1. Lu2N4O3Si3(100) (P-42_1m, tetragonal), thickness t = 11.4 Å: PBEsol (remark: doubtful: it includes the strain energy of another functional's geometry) surface energy 2.53 J/m2
2. marcasite FeS2(010), thickness t = 10.8 Å: PBE (remark: doubtful) surface energy 1.19 J/m2
3. TiNbGe2Si2 (C2), (100) surface, 8.6 Å film: PET-OMat-S (machine-learned potential) surface energy 1.58 J/m2
4. ClCs6IO2(11-20) (P-6m2, hexagonal), thickness t = 12.2 Å: LDA (remark: doubtful: it includes the strain energy of another functional's geometry) surface energy 0.15 J/m2
5. AlN(001) (Fm-3m, cubic), thickness t = 18.2 Å: PBE (remark: doubtful: it includes the strain energy of another functional's geometry) surface energy 1.23 J/m2
6. NiZnInSb (P3m1), (11-20) surface, 6.4 Å film: PBE surface energy 0.77 J/m2
7. HgNi2Si(110) (P4/mmm, tetragonal), thickness t = 4.0 Å: SevenNet-l3i5 (machine-learned potential) surface energy 0.79 J/m2
8. In3Ga2P3As2 (R3m), (11-20) surface, 8.2 Å film: LDA (remark: doubtful: it includes the strain energy of another functional's geometry) surface energy 0.71 J/m2